Calculated properties

CuAu-I Al0.5Ga0.5As | HSE06@PBE | calculated bandgap 1.79 eV
alpha-nickel(II) sulfide in P6_3/mmc, at p = 15 GPa | GGA-PBEsol | density of states N(E) averaged over approximately EF ± 0.2 eV 0.557 states/eV per atom | mean carrier speed at the Fermi energy 3.814 10⁵ m/s | direction-averaged ωp 4.819 eV | basal-plane Drude plasma energy ħω_p 4.178 eV | intraband plasma energy for polarisation parallel to the c axis 5.896 eV | bulk resistivity × MFP, directional mean 10.19 10⁻¹⁶ Ω m²